First-principles data

Formula  Case  Theory  Remark  Vibrational frequency in the harmonic approximation [cm⁻¹]
α-cristobalite SiO2(101) with 4.9 single silanols per nm²  band of the Si-O stretch of O bonded to Hf and Si (mixed with the Hf-O stretch of O bonded to Hf and Si; one mode per cell) at the reacting site before the step O-HfCl3* + H2 → O-HfHCl2* + HCl (earlier: HfCl4 binds at O-H and loses Cl as HCl), 1.6 nm² cell  rev-vdW-DF2  such values missed their lab check in r2SCAN+rVV10  997